We ran DFT (PBE) on a two-dimensional structure of MoS3 (εxx = +1.5%, other strain components zero, x ∥ shortest lattice vector) (remark: doubtful: the cells may differ in a second way, such as a distortion that only some of them made, so their differences needn't come from the stated change) and found that its electron band mass is 1.84 m_e.
When Cu2NPPb in P4/mmm, no. 123 (P = 6 GPa) is calculated with DFT (PBE), the cell parameter a is 3.856 Å, the unit cell dimension c is 5.154 Å, the volumetric mass density is 8.217 g/cc, the mean nearest-neighbour (NN) spacing is 2.218 Å, the shortest Cu nearest-neighbour distance is 1.928 Å and the maximum first-shell Cu–neighbour separation r_max is 1.928 Å.